LC-ωPBE-D3(BJ)/SMD//B3LYP-D4 gives Si–H bond cleavage in the silicon cluster model SiH2(SiH3)-H by NH2O⁻ in aqueous solution (explicit solvation by 3 further H2O, 1 mol dm⁻³ etchant, by an associative mechanism) (remark: this method missed its lab check; the change with temperature is unreliable) a per-bond log10 TST rate (rate in s⁻¹) for 1 M etchant at T = 80 °C of 1.0.
r2SCAN+rVV10 gives acetic acid adsorbed on Ge(111), with one H on each top Ge atom (coverage 0.80 per nm², intact) a q_ads (Bader, net) of -0.03 e and a vacuum level shift upon adsorption of -0.21 eV.
rev-vdW-DF2 predicts that the elementary step CH3C(CH2)CH3* → CH3C(CH2)CH2* + H* at the Hf/N-terminated (100) surface of HfN (remark: not checked against measurements) has a reaction energy E_rxn, non-interacting separate adsorbates of -0.68 eV.
CCSD(T)//ωB97X-D3(BJ) gives the gas-phase dissociative ionization e⁻ + GaCpCl2 → GaCpCl⁺ + Cl + 2 e⁻ (remark: not checked against measurements) a 0 K thermochemical limit for the reaction of 10.63 eV.
r2SCAN on HSE06 geometries predicts that a pair made of carbon substituting for oxygen and indium substituting for hafnium (C_O–In_Hf) in monoclinic hafnium(IV) oxide (space group P21/c, #14) (charge 0, spin 1/2, on the O site with 3 Hf at a mean 2.08 Å, about C1 symmetry, nucleus: O with 1 C at 1.45 Å and 2 Hf at 2.13 to 2.15 Å, 1.45 Å from the atom with the most spin) has a ¹⁷O nuclear quadrupole coupling e²Qq/h of -8.07 MHz and a net spin within the atom's Voronoi cell of 0.070 electrons.
PBEsol on r2SCAN geometries predicts that V migration by the vacancy mechanism in Ti3SiC2 (space group P63/mmc) (on Si's site, paired with a vacancy of Si) (remark: the same calculation in r2SCAN missed its lab check) has a Q at fixed vacancy concentration of 0.91 eV.
r2SCAN on HSE06 geometries predicts that silicon substituting for lanthanum (Si_La) in hexagonal lanthanum sesquioxide (charge 0, spin 1/2, about Cs symmetry, nucleus: La with 7 O at 2.35 to 2.76 Å, 4.06 Å from the atom with the most spin, mean of 2 alike) (remark: hardly checked against measurements for such a metal; this charge is never the stable one; probably depends on the cell's size; the orbital term is left out, and may be large; the isotropic part lacks core polarization) has an isotropic part of the ¹³⁹La hyperfine tensor of 12.4 MHz and a b(¹³⁹La) (A∥ = a_iso + 2b) of -0.23 MHz.
rev-vdW-DF2 predicts that the conversion of Ru(acac)2(CO)2* to co-adsorbed Ru(acac)(CO)2* and acac* on Ru(10-15) covered beforehand with 5.9 NH per nm² (1.69 nm² cell, acac: acetylacetonate) (remark: this method missed its lab check on clean surfaces' barriers; the layer rearranges into a higher form than its reference, and a lower one may exist; the search may have missed a lower arrangement of the layer; DFT didn't follow the whole path) has an activation energy from the adsorbed reactant of 1.69 eV and an apparent activation barrier, referenced to the gas-phase reactant of -0.54 eV.
r2SCAN+rVV10 predicts that the etch step (*Ge)GeF3 → *GeF + GeF2(g) (GeF2 leaving; once the site has reacted with 2 F2) on F-terminated Si0.5Ge0.5(100)-(2×1) surface with one F per dimer atom (surface unit cell of 1.22 nm²) (remark: this method missed its lab check on desorption; one random arrangement of the alloy; other bonds change too) has an energy change of reaction through to fully separated products of 1.56 eV and a product desorption energy of 0.73 eV.
PBEsol predicts that HfO2 (polar orthorhombic Pca2₁) doped with La on 6.25% of the cation sublattice and charge-balanced by vacancies on 1.56% of O sites ((111) film, +3% biaxial strain, Hf30La2O63 SQS cell, homogeneous polarization switching via the tetragonal phase) (remark: the same calculation in r2SCAN+rVV10 missed its lab check; probably an upper bound; the tetragonal structure is no minimum here, so the path may pass by others; real films switch at far lower fields) has a theoretical intrinsic coercivity from the steepest slope of the polarization-reversal path, forward of 27.5 MV/cm and an intrinsic coercive field from the maximum slope of the switching path, backward of 3.1 MV/cm.
r2SCAN+rVV10 on r2SCAN geometries gives the recoil ejection of GaCl from the surface of GaN(0001) with three Cl for every four top Ga atoms (kick away from the surface along its normal, on GaCl as a whole incl. bridging ligands, 3 Ga-N, 1 Ga-Cl and 1 Cl-Ga anchoring bonds, Ga 2.12 Å below the topmost atom, 1.05 nm² cell, 0 K) (remark: not checked against measurements) an energy to remove a neutral GaCl fragment to infinity without any relaxation of 8.11 eV.
PBEsol predicts that vanadium aluminium carbide (space group P63/mmc, #194) (Mₙ₊₁AXₙ structure, (10-10) plane sheared along [-12-10], remaining stresses relaxed to zero) (remark: not checked against measurements) has an engineering shear strain γ at the ideal shear strength of 24.5 %.
r2SCAN+rVV10 predicts that the reaction B-N + HBr → B-Br + H-N of one molecule with one B-N bond in a-SiBCN containing 8 at.% H (Si28B24N54C8H10 cell) (at one 1.46 Å bond picked for a low transition state, with the attacked B bonded to 2 N and 1 C, and the leaving N to 1 B and 2 Si at angles of 109° and 114° to the bond, in the product) (remark: the glass is a bond-switching model; the molecule falls apart with no barrier; the attacked bond doesn't fully break) has a net Bader charge of the boron atom under attack of 1.99 e, a Bader effective charge of the departing N atom of -2.05 e, a Bader charge q of the Br from the incoming molecule of -0.62 e and a Bader charge on the transferred H atom of 0.48 e.
HSE06 gives germanium substituting for tellurium (Ge_Te) in ordered Mg0.75Cd0.25Te (space group P-43m, #215) (alloy with ordered site occupancies) an emission bandwidth at 300 K for hole capture by a center of charge -1 of 0.40 eV.
LAK on r2SCAN geometries gives an O atom (bonded to 3 Ga; 2.96 Å from the defect) at an O vacancy (charge 0; the missing O was bonded to 1 In and 2 Ga; nearest metals Ga at 1.3 Å, Ga at 1.4 Å, In at 2.6 Å, Ga at 3.3 Å and In at 3.7 Å) in amorphous In-Ga-O with In:Ga = 1:5 (remark: such values missed their lab check; a learned potential made the glass) a C_Q(¹⁷O) of 5.24 MHz.
PBEsol gives the band of the bend of OH bonded to Si (mixed with the Si-O stretch of OH bonded to Si; the lower in wavenumber of 2 such; one mode per cell) at the reacting site before the step O-HfCl3* + iPrOH → O-HfCl2(OiPr)* + HCl (earlier: HfCl4 binds at O-H and loses Cl as HCl) on OH-terminated α-cristobalite SiO2(101) with 4.9 single Si-OH groups per nm² (1.6 nm² supercell) (remark: not checked against measurements; rough, from few k-points) an in-plane infrared intensity Ix + Iy per cell of 11 km/mol.
RPBE//r2SCAN+rVV10 gives the reaction OH(surface) + 1/2 Br2(g) → Br(surface) + 1/2 O2(g) + 1/2 H2(g) on OH/H-terminated AlN(10-10) (OH on every top Al, H on every top N) with 1.1 OH nm⁻² exchanged for Br (surface unit cell of 0.93 nm²) (remark: not checked against measurements; the starting surface has a lower form) an average reaction energy from zero to this coverage of 1.83 eV.
LAK on r2SCAN geometries predicts that a Zn atom (bonded to 3 O and 1 H; to 4 O without the defect; 2.14 Å from the defect) at an O vacancy holding one H (charge +1; as H on metal; the missing O was bonded to 4 Zn; nearest metals Zn at 1.9 Å, Zn at 2.0 Å, Zn at 2.1 Å, Zn at 2.7 Å and Zn at 3.4 Å) in amorphous In-Zn oxide (In:Zn = 1:3) (remark: such values missed their lab check; a learned potential made the glass) has a ⁶⁷Zn NMR quadrupolar coupling parameter C_Q of 35.2 MHz.
r2SCAN predicts that HfO2 (polar orthorhombic Pca2₁) doped with Sc on 12.5% of the cation sublattice and charge-balanced by vacancies on 3.12% of O sites ((111) thin film, +2% epitaxial strain, one Hf28Sc4O62 SQS supercell, lowest unconstrained path found for ferroelectric switching of 32 f.u.) (remark: not checked against measurements; the path passes a structure below both polar states) has an energy barrier for polarization reversal of 6.0 meV per formula unit.
r2SCAN predicts that an O atom (bonded to 1 In and 3 Zn; 3.00 Å from the defect) at interstitial H (charge +1; as a hydroxyl; nearest metals In at 2.6 Å, In at 2.6 Å, In at 2.8 Å, Zn at 2.9 Å and Zn at 3.1 Å) in amorphous In-Zn-O with In:Zn = 1:1 (remark: such values missed their lab check; a learned potential made the glass) has a C_Q(¹⁷O) of -1.58 MHz and an EFG asymmetry parameter η of 0.65.
ωB97X-D3(BJ) gives the gas-phase protolysis SiFI3 + HI → SiI4 + HF a r(Si–I) for the bond formed in the first product of 2.40 angstrom, a Mayer bond order (MBO) of the newly formed Si–I bond in the first product of 1.23, a Hirshfeld charge of Si in the first product of 0.15 e, a r(H–F) for the bond formed in the second product of 0.93 angstrom and a H–F Mayer bond order in the second product (new bond) of 0.97.
binary-encounter-Bethe (BEB) theory on G0W0 levels//ωB97X-D3(BJ) predicts that gaseous TMDSO (name: 1,1,3,3-tetramethyldisiloxane) (remark: not checked against measurements) has an electron collisional ionisation rate coefficient in a Maxwellian plasma with kT_e = 2 eV of 3.5e-16 m³/s, an electron collisional ionisation rate coefficient in a Maxwellian plasma with kT_e = 3 eV of 3.4e-15 m³/s, an electron collisional ionisation rate coefficient in a Maxwellian plasma with kT_e = 5 eV of 2.6e-14 m³/s and an electron collisional ionisation rate coefficient in a Maxwellian plasma with kT_e = 10 eV of 1.4e-13 m³/s.
optB88-vdW//rev-vdW-DF2 gives the conversion of surface-bound O2 to 2 O adatoms on the Ir(211) facet with an EtCp surface density of 1.6 per nm² (1.82 nm² surface supercell) (remark: the same calculation in rev-vdW-DF2 missed its lab check on clean surfaces' barriers; no saddle was found on the path) a height of the proposed path's energy maximum above the individually adsorbed products of 2.70 eV and an Ea,app along the proposed path (gas-phase reactant as reference) of -2.71 eV.
r2SCAN on r2SCAN+rVV10 geometries predicts that a C atom (bonded to 2 H, O and C; one of 4 alike) of intact adsorbed Hf(OEt)4 on bare Mo(110) (coverage 0.65 per nm²) has a Bader atomic charge q(C) in the electronic ground state of 0.49 e, a Bader charge of C with the core hole (hole charge included) of -0.59 e, a ΔN_Bader of the adsorbate (core-hole state minus ground state, overestimates charge transfer) of 0.52 and a spread of the C 1s initial-state shifts across like atoms (highest minus lowest) of 0.28 eV.
rev-vdW-DF2 predicts that the SiH2Cl–H bond-breaking step SiH3Cl* → SiH2Cl* + H* on Si-terminated CoSi2(111) with 0.7 iPr-dad nm⁻² preadsorbed (1.49 nm² cell, iPr-dad: 1,4-diisopropyl-1,4-diazabutadiene) (remark: this method missed its lab check on clean surfaces' barriers; the saddle is mainly another motion than the bond's breaking; DFT didn't follow the whole path) has an activation energy from the adsorbed reactant of 0.34 eV, a reverse reaction barrier with respect to separately adsorbed products of 1.44 eV and an apparent activation barrier, referenced to the gas-phase reactant of -0.05 eV.
rev-vdW-DF2 gives TaCl5 adsorbed on Si-terminated TaSi2(10-12) precovered with 17.7 Ta per nm² (1.53 nm² cell) (remark: this method missed its lab check on clean surfaces; the surface itself rearranges; an adsorbed state may be short-lived; it may split as it lands; the layer has a lower arrangement that the search missed) an adsorption energy ΔE_ads (exothermic negative) of -6.18 eV and an adsorption energy relative to that on the clean surface (positive = destabilized) of -4.36 eV.
PBEsol + harmonic transition-state theory on rescaled r2SCAN geometries and vibrations predicts that diffusion of interstitial iodine in iridium monosilicide (space group Pnma, #62) (in its stable configuration I displaces Si and occupies its site, along [001], where diffusion is fastest, I2 pressure of 1 bar, dilute limit assumed, compound formation neglected) (remark: not checked against measurements; the lowest interstitial has a host atom off its site, which may take a high barrier to reach; the small cell strains the interstitial, raising its energy; the small cell strains the saddle, raising its energy; one saddle of the network is mostly a move of host atoms, with an assumed prefactor; a lower path may have been missed; reaching this path from the most stable site may cost more) has a log10 permeability in atoms/(m·s) at 100 °C of -94.5, a log10 permeability in atoms/(m·s) at 400 °C of -44.8 and a log10 permeability in atoms/(m·s) at 800 °C of -21.7.
HSE06 predicts that Ge on Zr's site next to Sr on Zr's site in monoclinic ZrO2 (space group P21/c) (charge -1, spin 1/2, about C1 symmetry, nucleus: Ge with 6 O at 1.85 to 2.05 Å, part of the defect, 2.92 Å from the atom with the most spin) (remark: this charge is never the stable one; the isotropic part lacks core polarization) has a smallest-magnitude principal value of the ⁷³Ge hyperfine tensor of 6.87 MHz, a ⁷³Ge hyperfine principal value A2 (ordered by magnitude) of 7.03 MHz and a largest-magnitude principal value of the ⁷³Ge hyperfine tensor of 7.57 MHz.
optB86b-vdW on r2SCAN geometries predicts that Na solute in hafnium diboride (space group P6/mmm, #191) (element-rich limits at μi = μi(pure element) or where a vacancy formation energy reaches zero, other compounds neglected) (remark: not checked against measurements; may not be converged with the cell's size; this route is in doubt) has an equilibrium activation energy for diffusion by the interstitial mechanism, relative to its most stable site (Hf-rich limit) of 9.13 eV and an equilibrium activation energy for diffusion by the interstitial mechanism, relative to its most stable site (B-rich limit) of 12.26 eV.
PBEsol gives Rh65Ti35 as a non-crystalline solid (quenched from the melt) (remark: one sample is partly crystalline; a learned potential made the glass) a DOS at EF of 0.68 states/(eV atom).
RPBE-D3(0) on r2SCAN+rVV10 geometries predicts that single F atom on free-standing 1L h-BN with a one-ring hexavacancy (remark: barely checked against measurements) has an adsorption energy E_ads at the most favourable site (referenced to the free atom, positive means bound) of 5.39 eV, a deepest-site binding energy relative to ½ F2 (negative if favourable) of -4.41 eV and a deepest-site energy with respect to the adsorbed atom on the undefected layer of -3.59 eV.
LDA gives polar orthorhombic (Pca21) Hf0.5Zr0.5O2 with Ge on 6.25% of the cation sites and Ce on 6.25% of the cation sites (stress-free, one quasi-random Hf14Zr14Ge2Ce2O64 cell, uniform polarization reversal with the polar and spacer layers swapping roles) (remark: not checked against measurements) a total energy change on polarization reversal with the dopant configuration frozen of -7.5 meV per formula unit and a ½ΔP on switching, c-axis component of 45.9 μC/cm2.